Computed values

Task: estimate the DD-RSH-CAM with spin-orbit coupling result for GeS₂ (germanium(IV) sulfide) (I4̄2d, No. 122).
Answer: calculated E_g^dir − E_g (DD-RSH-CAM) 0.09 eV